{"formula": "Si(111), with one H on each top Si atom", "case": "etch step (*Si)3SiH + H2(g) → (*Si)2SiH2 + *SiH (H2 breaking the Si-Si back bond), 1.15 nm² cell", "xc": "rev-vdW-DF2//r²SCAN+rVV10", "remark": "not checked against measurements", "ΔE_ads before reaction (negative if bound) [eV]": -0.03, "E(product) − E(separated reactants) [eV]": 0.85}